[BEEF-vdW] HP1-silicon disulfide, under uniaxial strain of -3.6% in the [001] direction, other dimensions fixed (remark: doubtful): average electron effective mass = 0.86 m₀
[r²SCAN+rVV10+SOC] C4H12F4O2Se2Pb2 in P-1, triclinic, under 4.5 GPa (remark: doubtful): average electron effective mass = 1.64 m₀
[LAK] SnZnSSe in P3m1, trigonal, +3% isotropic strain within the (0001) plane (remark: doubtful): average electron effective mass = 0.18 m₀
[PBEsol] orthorhombic cadmium titanium oxide in Pnma, orthorhombic (remark: doubtful): average electron effective mass = 0.81 m₀
[LDA] LiVSe2 in R3m, rhombohedral, +1.5% isotropic strain within the (0001) plane: average electron effective mass = 1.05 m₀
[HSE06] MgAg2ZrSe4 in I-4, tetragonal, with the lattice vectors of MgAg2TiSe4: average electron effective mass = 0.68 m₀
[PBEsol] SnHgZn2S4 in I-42m, tetragonal (remark: doubtful: two programs disagree under PBEsol): average electron effective mass = 0.60 m₀
[r²SCAN+D3(BJ)] C16H22N2O4S in P1, triclinic, under 4 GPa: average electron effective mass = 0.72 m₀
[HSE06] MgNiO2 in Pmmm, orthorhombic: average electron effective mass = 1.08 m₀
[r2SCAN] Cd2Zn3Se5 in I-4m2, +3.6% biaxial strain in the (001) plane: average electron effective mass = 0.11 m₀
[MS-B86bl] CH7Ga3O in P-1 (remark: doubtful): average electron effective mass = 2.93 m₀
[vdW-DF3-opt2] Li5PSe in P4/mmm, tetragonal, with the lattice vectors of Li5PS: average electron effective mass = 0.48 m₀
[PBEsol] β-magnesium pyrovanadate, +0.5% uniaxial deformation along [010] (remark: doubtful): average electron effective mass = 5.17 m₀
[PBEsol] Zn2CrO4 in C2/c (remark: doubtful): average electron effective mass = 1.30 m₀
[rev-vdW-DF2] cuprous cyanide in P6mm, hexagonal (remark: doubtful: two programs disagree under rev-vdW-DF2): average electron effective mass = 0.34 m₀
[r2SCAN] Cu2CdSiSe2Te2 in C2, monoclinic: average electron effective mass = 0.10 m₀
[LDA (VWN)] SrBa2Te3 in P-3m1, trigonal, with the lattice vectors of SrPb2Te3: average electron effective mass = 0.31 m₀
[r2SCAN] Li2SnF6 in P321, -1% biaxial strain in the (10-10) plane (remark: doubtful: the cell may not be fully relaxed): average electron effective mass = 0.77 m₀
[PBEsol] HgZnSSe in P6_3mc, hexagonal (remark: doubtful: the gap is so narrow that the bands may be inverted): average electron effective mass = 0.03 m₀
[mBJ] YScTl2S4 in P2/m, monoclinic (remark: doubtful): average electron effective mass = 1.20 m₀
[HISS] barium magnesium tantalate in P-3m1, trigonal: average electron effective mass = 0.67 m₀
[r²SCAN+D3(BJ)-ATM] C10H4Br4N2 in Cc, monoclinic: average electron effective mass = 3.51 m₀
[r2SCAN] Ga2Y3N5 in C2/m, monoclinic: average electron effective mass = 0.42 m₀
[HSE06] In3Al3P4As2 in P3m1, trigonal, (0001)-plane biaxial strain: +3%, cell clamped out of plane: average electron effective mass = 0.11 m₀
[r²SCAN+D3(BJ)] niobium(V) oxide in P-1, triclinic, under 12 GPa: average electron effective mass = 1.35 m₀; vs experiment: Nb2O5 (phase not stated) at ambient pressure: electron mass 3 m_e (density-of-states)
[r2SCAN] α-alane, under 5 GPa: average electron effective mass = 0.35 m₀
[TPSS] Na2Mg2AsP in P-4m2, tetragonal, with the lattice vectors of Na2Cd2AsP: average electron effective mass = 0.11 m₀
[r²SCAN+D3(BJ)] Ga3AlSe2S2 in P3m1, trigonal, +1.2% uniaxial deformation along [1-100]: average electron effective mass = 0.50 m₀
[r2SCAN] C9H7As3 in P-1 (remark: doubtful): average electron effective mass = 1.36 m₀
[PBEsol+D3(BJ)] Ag3CuS2 in I4_1/a, tetragonal, +1.6% isotropic strain within the (001) plane: average electron effective mass = 0.44 m₀
[TM] Mg2SnZnO4 in P2/m, monoclinic, under 8 GPa (remark: doubtful: the gap is so narrow that the bands may be inverted): average electron effective mass = 0.41 m₀
[AM05] CsCdCoH6 in P312, trigonal: average electron effective mass = 0.92 m₀